Computed values

4H-SiC (No. 186), (C_{i} + S_{C}) complex, at a hexagonal (h) C lattice site, total spin moment 1 μB in the +1 charge state and 0 μB in the 0 charge state, a metastable rather than ground state in the 0 charge state | r2SCAN (remark: such values missed their lab check) | photoluminescence linewidth at 0 K for recombination of a conduction-band electron with the defect in charge state +1: 0.30 eV | emission bandwidth at 0 K for hole capture by a center of charge 0: 0.36 eV
cubic Y2O3 (No. 206), N_{O}, total spin moment of 1 μB in the +4 charge state and 2 μB in the +3 charge state, with a metastable structure in the +3 charge state | r2SCAN (remark: it has rearranged away from the named sites; one charge is never the lowest (negative U); a lower electronic state was found; the host also self-traps holes; such values missed their lab check) | emission bandwidth at 0 K for hole capture by a center of charge +3: 0.47 eV